Calculated properties

Task: estimate the r²SCAN-D4//ωB97X-D3(BJ) result for gaseous Ru(CO)(PH3) (name: carbonyl(phosphine)ruthenium) (remark: a ground state's spin is unsure).
Answer: ΔE_elec(singlet − triplet) -0.04 eV

Q: What does r²SCAN-D4//ωB97X-D3(BJ) give for gaseous WOCl⁺ (triplet, cation of: chlorooxotungsten) (remark: the singlet is spin-contaminated, so the true gap is probably about twice this)?
A: The ΔE_elec(singlet − triplet) is 0.22 eV.

Task: estimate the r²SCAN-D4//ωB97X-D3(BJ) result for gaseous PtO(OH)⁻ (triplet, anion of: hydroxooxoplatinum) (remark: the singlet is spin-contaminated, so the true gap is probably about twice this).
Answer: ΔE_elec(singlet − triplet) 0.28 eV

Q: What does r²SCAN-D4//ωB97X-D3(BJ) give for gaseous NiH(dmap) (name: (1-dimethylamino-2-propoxo)hydridonickel) (remark: the singlet is spin-contaminated, so the true gap may differ much)?
A: The ΔE_elec(singlet − triplet) is 0.37 eV.

Q: What does PBE0-D3(BJ)//ωB97X-D3(BJ) give for gaseous NbF2⁻ (triplet, anion of: niobium difluoride) (remark: the singlet is spin-contaminated, so the true gap is probably about twice this)?
A: The ΔE_elec(singlet − triplet) is 0.23 eV.

Q: What does r²SCAN-D4//ωB97X-D3(BJ) give for gaseous ZrCpCl (name: chloro(cyclopentadienyl)zirconium) (remark: the singlet is spin-contaminated, so the true gap is probably about twice this)?
A: The ΔE_elec(singlet − triplet) is 0.15 eV.

Q: What does PBE0-D3(BJ)//ωB97X-D3(BJ) give for gaseous WCl5(NCMe)⁻ (triplet, anion of: (acetonitrile)pentachlorotungsten) (remark: the singlet is spin-contaminated, so the true gap is probably about twice this)?
A: The ΔE_elec(singlet − triplet) is 0.29 eV.

Task: estimate the PBE0-D3(BJ)//ωB97X-D3(BJ) result for gaseous TiF(NH3)⁻ (triplet, anion of: amminefluorotitanium) (remark: the singlet is spin-contaminated, so the true gap is probably about twice this).
Answer: ΔE_elec(singlet − triplet) 0.43 eV